MoGeSi (space group Fdd2) | PBEsol | density of states N(E) averaged over approximately EF ± 0.2 eV: 0.298 states/eV per atom
AgRu(112̄0) (space group #187), film thickness 8.1 Å | PBE | density of states N(E) averaged over approximately EF ± 0.2 eV: 1.062 states/eV per atom
HfTi3 (space group Imm2) | revPBE | density of states N(E) averaged over approximately EF ± 0.2 eV: 1.021 states/eV per atom | ⟨vF⟩: 2.723 10⁵ m/s
Ta3Mo3N4 (space group P4mm), (110) surface, 6.5 Å film | PBE | density of states N(E) averaged over approximately EF ± 0.2 eV: 0.592 states/eV per atom
manganese monoarsenide (MnAs) (space group #62), (001) face, film thickness 8.9 Å | PBEsol | density of states N(E) averaged over approximately EF ± 0.2 eV: 0.704 states/eV per atom | spin polarisation near the Fermi level: -27.63 % | maximum site-projected spin moment: 2.722 μB
B11 TiAg (space group P4/nmm), (100) surface, 10.2 Å film | LDA | density of states N(E) averaged over approximately EF ± 0.2 eV: 0.844 states/eV per atom
α-Sr₂VO₄(001), film thickness 6.3 Å | r2SCAN+rVV10 | density of states N(E) averaged over approximately EF ± 0.2 eV: 0.373 states/eV per atom | spin polarisation near the Fermi level: 96.31 % | maximum site-projected spin moment: 0.969 μB
Fe4Ni (space group C2/m), (100) surface, 17.5 Å film | PBE | density of states N(E) averaged over approximately EF ± 0.2 eV: 0.971 states/eV per atom | spin polarisation near the Fermi level: -55.13 % | maximum site-projected spin moment: 2.843 μB
HfTa₂NbC₄(010) (space group #12), film thickness 4.8 Å | r2SCAN | density of states N(E) averaged over approximately EF ± 0.2 eV: 0.455 states/eV per atom
Ni3Cd2Sn2 (space group C2/m) | optB88-vdW | density of states N(E) averaged over approximately EF ± 0.2 eV: 0.578 states/eV per atom
ordered Sn₀.₅Si₀.₅ (space group #51) | PW91 | density of states N(E) averaged over approximately EF ± 0.2 eV: 0.148 states/eV per atom
Ni3Fe, (111) film, about 8 Å thick, with Co for the outermost Ni | AM05 | density of states N(E) averaged over approximately EF ± 0.2 eV: 1.010 states/eV per atom | maximum site-projected spin moment: 2.784 μB